| Crystal | System | Method | Remark | Result |
|---|---|---|---|---|
| amorphous HfO2 on monolayer WS2 | O vacancy (charge 0; 5.2 Å into the amorphous HfO2 from the interface; nearest its centre are Hf at 2.0 Å, Hf at 2.1 Å and Hf at 2.2 Å) in a stack | PBEsol on HSE06+D3(BJ) geometries | atoms' shifts narrowly missed their lab check; one small model of the interface | defect-induced O 1s XPS binding energy shift in the initial-state approximation for the one atom of the lower-valued of 2 types located 2.6 Å from the center of the defect 0.09 eV; defect-induced O 1s core-level binding energy shift (initial-state approximation, single atom at 2.6 Å from the defect centre, higher-valued of 2 groups there) 0.15 eV; defect-induced initial-state O 1s CLS of a single atom at 2.7 Å from the centre of the defect 0.06 eV; defect-induced initial-state O 1s CLS of a single atom at 2.8 Å from the centre of the defect 0.07 eV; defect-induced initial-state O 1s CLS of a single atom at 3.2 Å from the centre of the defect 0.01 eV; defect-induced initial-state O 1s CLS of a single atom at 3.3 Å from the centre of the defect -0.08 eV |
| HfO<sub>2</sub>/SiO<sub>2</sub>/(110) Si heterostructure | O vacancy (charge +2; 0.6 Å into the amorphous SiO2 from the SiO2/HfO2 interface nearest the channel's upper face; nearest its centre are O at 1.7 Å, Hf at 2.3 Å and O at 2.5 Å) in a stack | PBEsol on HSE06 geometries | atoms' shifts narrowly missed their lab check; one small model of the interface; includes a wider rearrangement of the stack | defect-induced O 1s XPS binding energy shift in the initial-state approximation for the one atom of the lower-valued of 2 types located 3.3 Å from the center of the defect 0.23 eV; defect-induced O 1s core-level binding energy shift (initial-state approximation, single atom at 3.3 Å from the defect centre, higher-valued of 2 groups there) 0.29 eV; defect-induced initial-state O 1s CLS of a single atom at 3.5 Å from the centre of the defect 0.25 eV; defect-induced initial-state Si 2p CLS of a single atom at 3.5 Å from the centre of the defect 0.48 eV; defect-induced initial-state Si 2p CLS of a single atom at 3.6 Å from the centre of the defect 0.52 eV |
| a-Al<sub>2</sub>O<sub>3</sub> on a-InGa<sub>3</sub>Zn<sub>2</sub>O<sub>8</sub> | O vacancy with added NH (charge 0; 0.6 Å into the amorphous Al2O3 from the interface; nearest its centre are H at 0.5 Å, N at 0.5 Å and Al at 2.0 Å) in a stack | PBEsol on HSE06 geometries | atoms' shifts narrowly missed their lab check; one small model of the interface; includes a wider rearrangement of the stack | initial-state contribution to the defect-induced O 1s binding-energy shift ΔE<sub>B</sub> of an individual atom 2.8 Å from the defect center (algebraically 2nd highest of 3 distinct shifts at that distance) -0.04 eV; change in O 1s binding energy on introducing the defect (initial-state model, single-atom value, highest among 3 kinds of site 2.8 Å from the defect centre) 0.11 eV; defect-induced initial-state Al 2p CLS of a single atom at 2.9 Å from the centre of the defect -0.49 eV; defect-induced O 1s XPS binding energy shift in the initial-state approximation for the one atom of the lower-valued of 2 types located 3.0 Å from the center of the defect -0.07 eV; defect-induced O 1s core-level binding energy shift (initial-state approximation, single atom at 3.0 Å from the defect centre, higher-valued of 2 groups there) 0.13 eV; defect-induced initial-state In 3d CLS of a single atom at 3.0 Å from the centre of the defect 0.01 eV |
| a-SiO<sub>2</sub> on a-InGaZnO<sub>4</sub> | Ga vacancy with added 2 H (charge +1; 2.1 Å into the amorphous InGaZnO4 from the interface; nearest its centre are H at 1.0 Å, H at 1.2 Å and O at 1.7 Å) in a stack | PBEsol on HSE06 geometries | atoms' shifts narrowly missed their lab check; one small model of the interface; includes a wider rearrangement of the stack; an unsure alignment; atoms move off their sites | defect-induced O 1s XPS binding energy shift in the initial-state approximation for the one atom of the lower-valued of 2 types located 1.7 Å from the center of the defect 0.74 eV; defect-induced O 1s core-level binding energy shift (initial-state approximation, single atom at 1.7 Å from the defect centre, higher-valued of 2 groups there) 0.80 eV; defect-induced initial-state O 1s CLS of a single atom at 1.8 Å from the centre of the defect 0.89 eV; defect-induced initial-state O 1s CLS of a single atom at 2.4 Å from the centre of the defect 0.27 eV; defect-induced initial-state Ga 2p CLS of a single atom at 2.6 Å from the centre of the defect 0.88 eV; defect-induced initial-state In 3d CLS of a single atom at 2.7 Å from the centre of the defect 0.58 eV |
| orthorhombic Hf0.5Zr0.5O2 between TiN(111) electrodes | Si on Zr's site (2.1 Å into the orthorhombic Hf0.5Zr0.5O2 from the electrode's outer plane that the polarization points towards; nearest its centre are Si at 0.0 Å, O at 1.8 Å and Ti at 2.6 Å) in a stack | PBEsol on r2SCAN geometries | atoms' shifts narrowly missed their lab check; one small model of the interface; includes a wider rearrangement of the stack; atoms move off their sites; the stack's own moments are left out | defect-induced initial-state O 1s CLS of a single atom at 1.8 Å from the centre of the defect 0.27 eV; defect-induced Ti 2p XPS binding energy shift in the initial-state approximation for the one atom of the lower-valued of 2 types located 2.6 Å from the center of the defect -0.45 eV; defect-induced Ti 2p core-level binding energy shift (initial-state approximation, single atom at 2.6 Å from the defect centre, higher-valued of 2 groups there) -0.15 eV; defect-induced initial-state Zr 3d CLS of a single atom at 2.7 Å from the centre of the defect -0.27 eV; defect-induced initial-state Zr 3d CLS of a single atom at 2.8 Å from the centre of the defect 0.19 eV; defect-induced initial-state O 1s CLS of a single atom at 2.9 Å from the centre of the defect 0.02 eV |
| a-Al<sub>2</sub>O<sub>3</sub> on a-InGaZn<sub>4</sub>O<sub>7</sub> | O vacancy with added N (charge -1; 2.1 Å into the amorphous InGaZn4O7 from the interface; nearest its centre are N at 0.0 Å, Zn at 1.9 Å and Zn at 1.9 Å) in a stack | PBEsol on HSE06 geometries | atoms' shifts narrowly missed their lab check; one small model of the interface | initial-state contribution to the defect-induced O 1s binding-energy shift ΔE<sub>B</sub>, averaged over 2 atoms at a distance of 3.4 Å from the defect center -0.29 eV; defect-induced initial-state O 1s CLS of a single atom at 3.5 Å from the centre of the defect -0.30 eV; defect-induced initial-state Al 2p CLS of a single atom at 3.6 Å from the centre of the defect -0.18 eV; defect-induced O 1s XPS binding energy shift in the initial-state approximation for the one atom of the lower-valued of 2 types located 3.6 Å from the center of the defect -0.33 eV; defect-induced O 1s core-level binding energy shift (initial-state approximation, single atom at 3.6 Å from the defect centre, higher-valued of 2 groups there) -0.24 eV |
| orthorhombic Hf<sub>0.5</sub>Zr<sub>0.5</sub>O<sub>2</sub>(100) film on an amorphous SiO<sub>2</sub> substrate | O vacancy (charge +2; 1.9 Å into the amorphous SiO2 from the interface; nearest its centre are O at 1.1 Å, Si at 1.7 Å and O at 2.3 Å) in a stack | PBEsol on HSE06 geometries | atoms' shifts narrowly missed their lab check; one small model of the interface; the alloy is an ordered stand-in; includes a wider rearrangement of the stack; atoms move off their sites; the defect has rebonded away from its first site | defect-induced initial-state O 1s CLS of a single atom at 3.3 Å from the centre of the defect 0.15 eV; defect-induced initial-state Si 2p CLS of a single atom at 3.3 Å from the centre of the defect 0.40 eV; defect-induced initial-state O 1s CLS of a single atom at 3.4 Å from the centre of the defect 0.46 eV; defect-induced O 1s XPS binding energy shift in the initial-state approximation for the one atom of the lower-valued of 2 types located 3.7 Å from the center of the defect 0.65 eV; defect-induced O 1s core-level binding energy shift (initial-state approximation, single atom at 3.7 Å from the defect centre, higher-valued of 2 groups there) 0.85 eV |
| HfO<sub>2</sub>/SiO<sub>2</sub>/strained-Si<sub>0.75</sub>Ge<sub>0.25</sub>(001) stack (Si in-plane lattice parameter) | interstitial H (charge +1; 2.8 Å into the amorphous SiO2 from the SiO2/HfO2 interface nearest the channel's lower face; nearest its centre are H at 0.0 Å, O at 1.0 Å and O at 1.8 Å) in a stack | PBEsol on HSE06 geometries | atoms' shifts narrowly missed their lab check; one small model of the interface; the alloy is an ordered stand-in | defect-induced O 1s core-level binding energy shift (initial-state approximation, single atom at 3.3 Å from the defect centre, higher-valued of 2 groups there) 0.55 eV; defect-induced initial-state Si 2p CLS of a single atom at 3.6 Å from the centre of the defect 0.23 eV; defect-induced initial-state O 1s CLS of a single atom at 3.7 Å from the centre of the defect 0.35 eV |
| a-HfO<sub>2</sub> on a-In<sub>2</sub>O<sub>3</sub> | O vacancy with added F (charge +1; 2.3 Å into the amorphous HfO2 from the interface; nearest its centre are F at 0.0 Å, In at 2.2 Å and Hf at 2.3 Å) in a stack | PBEsol on HSE06 geometries | atoms' shifts narrowly missed their lab check; one small model of the interface | defect-induced O 1s XPS binding energy shift in the initial-state approximation for the one atom of the lower-valued of 2 types located 2.9 Å from the center of the defect 0.09 eV; defect-induced O 1s core-level binding energy shift (initial-state approximation, single atom at 2.9 Å from the defect centre, higher-valued of 2 groups there) 0.24 eV; defect-induced initial-state O 1s CLS of a single atom at 3.0 Å from the centre of the defect 0.28 eV; defect-induced initial-state Hf 4f CLS of a single atom at 3.0 Å from the centre of the defect 0.04 eV; defect-induced initial-state Hf 4f CLS of a single atom at 3.3 Å from the centre of the defect 0.08 eV; defect-induced O 1s XPS binding energy shift in the initial-state approximation for the one atom of the lower-valued of 2 types located 3.8 Å from the center of the defect 0.09 eV |
| SiO2 on Si0.5Ge0.5(001) strained to Si | Si dangling bond (backed by two Si and one Ge, a centre of the Pb family) (charge -1; 0.7 Å into the Si0.5Ge0.5 from the interface; nearest its centre are Si at 0.0 Å, Si at 2.3 Å and Si at 2.3 Å) in a stack | PBEsol on HSE06 geometries | atoms' shifts narrowly missed their lab check; one small model of the interface; the alloy is an ordered stand-in | defect-induced O 1s core-level binding energy shift (initial-state approximation, single atom at 3.5 Å from the defect centre, higher-valued of 2 groups there) -0.32 eV; defect-induced initial-state Ge 2p CLS of a single atom at 3.7 Å from the centre of the defect -0.33 eV; initial-state contribution to the defect-induced Si 2p binding-energy shift ΔE<sub>B</sub>, averaged over 2 atoms at a distance of 3.7 Å from the defect center -0.34 eV; defect-induced initial-state O 1s CLS of a single atom at 3.9 Å from the centre of the defect -0.34 eV; defect-induced initial-state O 1s CLS of a single atom at 4.0 Å from the centre of the defect -0.30 eV; defect-induced initial-state Ge 2p CLS of a single atom at 4.1 Å from the centre of the defect -0.35 eV |
| 4H-SiC with SiO<sub>2</sub> films on its polar faces (model 3) | O vacancy (charge 0; 1.7 Å into the amorphous SiO2 from the interface at the C face (000-1) of 4H-SiC; nearest its centre are Si at 1.4 Å, Si at 1.4 Å and O at 2.3 Å) in a stack | PBEsol on HSE06 geometries | atoms' shifts narrowly missed their lab check; one small model of the interface | defect-induced O 1s core-level binding energy shift (initial-state approximation, single atom at 2.7 Å from the defect centre, higher-valued of 2 groups there) 0.09 eV; defect-induced initial-state C 1s CLS of a single atom at 2.8 Å from the centre of the defect -0.06 eV; defect-induced initial-state O 1s CLS of a single atom at 2.9 Å from the centre of the defect 0.16 eV; defect-induced initial-state C 1s CLS of a single atom at 2.9 Å from the centre of the defect -0.07 eV; defect-induced initial-state Si 2p CLS of a single atom at 3.2 Å from the centre of the defect 0.06 eV; defect-induced initial-state Si 2p CLS of a single atom at 3.3 Å from the centre of the defect -0.13 eV |
| amorphous SiO<sub>2</sub> with a monoclinic HfO<sub>2</sub>(001) overlayer | O vacancy (charge 0; 3.4 Å into the monoclinic HfO2 from the interface; nearest its centre are Hf at 1.9 Å, Hf at 2.0 Å and Hf at 2.1 Å) in a stack | PBEsol on HSE06 geometries | atoms' shifts narrowly missed their lab check; one small model of the interface | defect-induced initial-state O 1s CLS of a single atom at 2.8 Å from the centre of the defect 0.07 eV; initial-state contribution to the defect-induced O 1s binding-energy shift ΔE<sub>B</sub>, averaged over 3 atoms at a distance of 2.9 Å from the defect center 0.03 eV; defect-induced initial-state O 1s CLS of a single atom at 3.1 Å from the centre of the defect -0.01 eV; defect-induced initial-state O 1s CLS of a single atom at 3.3 Å from the centre of the defect 0.01 eV; defect-induced initial-state Hf 4f CLS of a single atom at 3.4 Å from the centre of the defect -0.03 eV; defect-induced initial-state O 1s CLS of a single atom at 3.4 Å from the centre of the defect -0.02 eV |
| Si(001)–SiO<sub>2</sub> interface | Si dangling bond (backed by three Si, a centre of the Pb family) (charge -1; 0.8 Å into the Si from the interface; nearest its centre are Si at 0.0 Å, Si at 2.3 Å and Si at 2.4 Å) in a stack | PBEsol on HSE06 geometries | atoms' shifts narrowly missed their lab check; one small model of the interface | defect-induced initial-state O 1s CLS of a single atom at 3.5 Å from the centre of the defect -0.58 eV; defect-induced initial-state Si 2p CLS of a single atom at 3.7 Å from the centre of the defect -0.38 eV; initial-state contribution to the defect-induced Si 2p binding-energy shift ΔE<sub>B</sub>, averaged over 2 atoms at a distance of 3.8 Å from the defect center -0.39 eV; defect-induced initial-state Si 2p CLS of a single atom at 3.9 Å from the centre of the defect -0.36 eV; initial-state contribution to the defect-induced O 1s binding-energy shift ΔE<sub>B</sub>, averaged over 2 atoms at a distance of 3.9 Å from the defect center -0.35 eV; initial-state contribution to the defect-induced O 1s binding-energy shift ΔE<sub>B</sub>, averaged over 2 atoms at a distance of 4.0 Å from the defect center -0.34 eV |
| amorphous HfO2 on amorphous InGa3Zn2O8 | O vacancy (charge +2; 1.1 Å into the amorphous HfO2 from the interface; nearest its centre are O at 1.6 Å, Hf at 2.0 Å and O at 2.0 Å) in a stack | PBEsol on HSE06 geometries | atoms' shifts narrowly missed their lab check; one small model of the interface; includes a wider rearrangement of the stack | defect-induced initial-state O 1s CLS of a single atom at 1.6 Å from the centre of the defect 0.57 eV; defect-induced initial-state Hf 4f CLS of a single atom at 2.0 Å from the centre of the defect 0.43 eV; defect-induced initial-state O 1s CLS of a single atom at 2.0 Å from the centre of the defect 0.73 eV; defect-induced initial-state O 1s CLS of a single atom at 2.6 Å from the centre of the defect 0.61 eV; defect-induced initial-state Zn 2p CLS of a single atom at 2.7 Å from the centre of the defect 0.01 eV; defect-induced initial-state O 1s CLS of a single atom at 2.9 Å from the centre of the defect -0.26 eV |
| monoclinic HfO<sub>2</sub>(001) film with TaN(001) top and bottom electrodes | O vacancy (2.0 Å into the monoclinic HfO2(001) from the electrode's outer plane; nearest its centre are N at 0.2 Å, Hf at 2.0 Å and Hf at 2.0 Å) in a stack | PBEsol on r2SCAN geometries | atoms' shifts narrowly missed their lab check; one small model of the interface; the stack has a lower, rebuilt form; atoms move off their sites | defect-induced initial-state O 1s CLS of a single atom at 3.4 Å from the centre of the defect -0.08 eV; initial-state contribution to the defect-induced O 1s binding-energy shift ΔE<sub>B</sub>, averaged over 2 atoms at a distance of 3.5 Å from the defect center -0.06 eV; defect-induced initial-state Ta 4f CLS of a single atom at 3.5 Å from the centre of the defect -0.25 eV; defect-induced initial-state Ta 4f CLS of a single atom at 3.6 Å from the centre of the defect 0.05 eV |
| a-HfO<sub>2</sub> on a-InGaZn<sub>4</sub>O<sub>7</sub> | N on O's site with added H (charge 0; 6.8 Å into the amorphous InGaZn4O7 from the interface; nearest its centre are H at 0.5 Å, N at 0.5 Å and Ga at 2.0 Å) in a stack | PBEsol on HSE06 geometries | atoms' shifts narrowly missed their lab check; one small model of the interface | defect-induced initial-state O 1s CLS of a single atom at 3.3 Å from the centre of the defect 0.03 eV; initial-state contribution to the defect-induced O 1s binding-energy shift ΔE<sub>B</sub>, averaged over 3 atoms at a distance of 3.4 Å from the defect center 0.09 eV; defect-induced initial-state Ga 2p CLS of a single atom at 3.6 Å from the centre of the defect 0.07 eV |
| monoclinic HfO2(010) between Mo(110) electrodes with 5.6 more O per nm² | O vacancy (4.4 Å into the monoclinic HfO2(010) from the electrode's outer plane; nearest its centre are Hf at 2.1 Å, Hf at 2.1 Å and Hf at 2.2 Å) in a stack | PBEsol on r2SCAN geometries | atoms' shifts narrowly missed their lab check; one small model of the interface | initial-state contribution to the defect-induced O 1s binding-energy shift ΔE<sub>B</sub>, averaged over 3 atoms at a distance of 2.6 Å from the defect center 0.12 eV; initial-state contribution to the defect-induced O 1s binding-energy shift ΔE<sub>B</sub>, averaged over 2 atoms at a distance of 2.9 Å from the defect center 0.02 eV; defect-induced initial-state O 1s CLS of a single atom at 3.0 Å from the centre of the defect 0.01 eV; defect-induced initial-state O 1s CLS of a single atom at 3.4 Å from the centre of the defect 0.00 eV; defect-induced initial-state O 1s CLS of a single atom at 3.5 Å from the centre of the defect -0.03 eV; initial-state contribution to the defect-induced O 1s binding-energy shift ΔE<sub>B</sub>, averaged over 2 atoms at a distance of 3.6 Å from the defect center 0.00 eV |
| Ge(001)–HfO<sub>2</sub> interface | Ge dangling bond (backed by three Ge) (charge -1; 0.2 Å into the Ge from the interface; nearest its centre are Ge at 0.0 Å, Ge at 2.5 Å and Ge at 2.5 Å) in a stack | PBEsol on HSE06 geometries | atoms' shifts narrowly missed their lab check; one small model of the interface | defect-induced O 1s XPS binding energy shift in the initial-state approximation for the one atom of the lower-valued of 2 types located 3.8 Å from the center of the defect -0.17 eV; defect-induced O 1s core-level binding energy shift (initial-state approximation, single atom at 3.8 Å from the defect centre, higher-valued of 2 groups there) -0.08 eV; defect-induced initial-state Hf 4f CLS of a single atom at 3.8 Å from the centre of the defect -0.02 eV; defect-induced initial-state O 1s CLS of a single atom at 3.9 Å from the centre of the defect -0.07 eV; initial-state contribution to the defect-induced O 1s binding-energy shift ΔE<sub>B</sub>, averaged over 2 atoms at a distance of 4.0 Å from the defect center -0.09 eV; defect-induced initial-state Ge 2p CLS of a single atom at 4.0 Å from the centre of the defect -0.23 eV |
| sandwich of non-crystalline SiO<sub>2</sub> between TaN(001) slabs (oxygen content raised by 4.0 atoms per nm²) | O on N's site (in the electrode's outer plane; nearest its centre are O at 0.0 Å, Ta at 2.2 Å and Ta at 2.3 Å) in a stack | PBEsol on r2SCAN geometries | atoms' shifts narrowly missed their lab check; one small model of the interface | defect-induced initial-state O 1s CLS of a single atom at 3.2 Å from the centre of the defect -0.05 eV; defect-induced initial-state N 1s CLS of a single atom at 3.3 Å from the centre of the defect 0.10 eV |
| Ge(001)–SiO<sub>2</sub> interface | Ge dangling bond (backed by two Ge and one O) with P in place of the Ge (charge 0; 0.6 Å into the Ge from the interface; nearest its centre are P at 0.0 Å, O at 1.6 Å and Ge at 2.4 Å) in a stack | PBEsol on HSE06 geometries | atoms' shifts narrowly missed their lab check; one small model of the interface | defect-induced initial-state O 1s CLS of a single atom at 1.6 Å from the centre of the defect 0.96 eV; initial-state contribution to the defect-induced Ge 2p binding-energy shift ΔE<sub>B</sub>, averaged over 2 atoms at a distance of 2.4 Å from the defect center 0.07 eV; defect-induced initial-state Si 2p CLS of a single atom at 3.1 Å from the centre of the defect 0.46 eV; defect-induced initial-state O 1s CLS of a single atom at 3.3 Å from the centre of the defect 0.14 eV; defect-induced initial-state O 1s CLS of a single atom at 3.6 Å from the centre of the defect -0.03 eV; defect-induced initial-state Ge 2p CLS of a single atom at 3.6 Å from the centre of the defect -0.02 eV |
| amorphous Al<sub>2</sub>O<sub>3</sub> layer on beta-Ga<sub>2</sub>O<sub>3</sub>(-201) | O vacancy (charge +2; 0.8 Å into the β-Ga2O3 from the interface; nearest its centre are O at 1.9 Å, Ga at 2.2 Å and Ga at 2.3 Å) in a stack | PBEsol on HSE06 geometries | atoms' shifts narrowly missed their lab check; one small model of the interface; the glass has partly ordered; includes a wider rearrangement of the stack | defect-induced initial-state O 1s CLS of a single atom at 1.9 Å from the centre of the defect 0.65 eV; defect-induced initial-state Ga 2p CLS of a single atom at 2.2 Å from the centre of the defect 0.90 eV; defect-induced initial-state Ga 2p CLS of a single atom at 2.3 Å from the centre of the defect 0.47 eV; defect-induced initial-state Ga 2p CLS of a single atom at 2.4 Å from the centre of the defect 0.74 eV; defect-induced initial-state O 1s CLS of a single atom at 2.6 Å from the centre of the defect 0.77 eV; defect-induced O 1s XPS binding energy shift in the initial-state approximation for the one atom of the lower-valued of 2 types located 2.8 Å from the center of the defect 0.59 eV |
| a-ZrO<sub>2</sub> on a-Al<sub>2</sub>O<sub>3</sub> | O vacancy (charge +2; 0.5 Å into the amorphous Al2O3 from the interface; nearest its centre are O at 1.5 Å, Al at 2.0 Å and O at 2.0 Å) in a stack | PBEsol on HSE06 geometries | atoms' shifts narrowly missed their lab check; one small model of the interface; includes a wider rearrangement of the stack | defect-induced O 1s XPS binding energy shift in the initial-state approximation for the one atom of the lower-valued of 2 types located 2.9 Å from the center of the defect 0.48 eV; defect-induced O 1s core-level binding energy shift (initial-state approximation, single atom at 2.9 Å from the defect centre, higher-valued of 2 groups there) 0.64 eV; defect-induced initial-state O 1s CLS of a single atom at 3.1 Å from the centre of the defect 0.20 eV; defect-induced initial-state O 1s CLS of a single atom at 3.2 Å from the centre of the defect 0.24 eV; defect-induced ΔE<sub>B</sub>(O 1s) (initial state, one atom 3.3 Å from the defect center, 3rd highest of 3 distinct values there) -0.16 eV; initial-state contribution to the defect-induced O 1s binding-energy shift ΔE<sub>B</sub> of an individual atom 3.3 Å from the defect center (algebraically 2nd highest of 3 distinct shifts at that distance) -0.08 eV |
| amorphous HfO<sub>2</sub>/monolayer WSe<sub>2</sub> stack | O vacancy (charge 0; 4.2 Å into the amorphous HfO2 from the interface; nearest its centre are Hf at 1.9 Å, Hf at 1.9 Å and Hf at 2.0 Å) in a stack | PBEsol on HSE06+D3(BJ) geometries | atoms' shifts narrowly missed their lab check; one small model of the interface | defect-induced O 1s XPS binding energy shift in the initial-state approximation for the one atom of the lower-valued of 2 types located 2.9 Å from the center of the defect -0.06 eV; defect-induced O 1s core-level binding energy shift (initial-state approximation, single atom at 2.9 Å from the defect centre, higher-valued of 2 groups there) 0.02 eV; defect-induced initial-state O 1s CLS of a single atom at 3.0 Å from the centre of the defect 0.08 eV; defect-induced initial-state O 1s CLS of a single atom at 3.1 Å from the centre of the defect -0.03 eV; defect-induced initial-state O 1s CLS of a single atom at 3.3 Å from the centre of the defect -0.07 eV; defect-induced initial-state O 1s CLS of a single atom at 3.5 Å from the centre of the defect -0.03 eV |
| SiO<sub>2</sub>/GaN stack with interfaces on the polar GaN faces | O vacancy (charge +2; 2.7 Å into the amorphous SiO2 from the interface at the N face (000-1) of GaN; nearest its centre are O at 1.7 Å, Si at 1.9 Å and O at 2.4 Å) in a stack | PBEsol on HSE06 geometries | atoms' shifts narrowly missed their lab check; one small model of the interface | defect-induced initial-state O 1s CLS of a single atom at 1.7 Å from the centre of the defect 1.92 eV; defect-induced initial-state Si 2p CLS of a single atom at 1.9 Å from the centre of the defect 1.62 eV; defect-induced O 1s XPS binding energy shift in the initial-state approximation for the one atom of the lower-valued of 2 types located 2.4 Å from the center of the defect 1.44 eV; defect-induced O 1s core-level binding energy shift (initial-state approximation, single atom at 2.4 Å from the defect centre, higher-valued of 2 groups there) 2.92 eV; defect-induced O 1s XPS binding energy shift in the initial-state approximation for the one atom of the lower-valued of 2 types located 2.5 Å from the center of the defect 1.21 eV; defect-induced O 1s core-level binding energy shift (initial-state approximation, single atom at 2.5 Å from the defect centre, higher-valued of 2 groups there) 1.42 eV |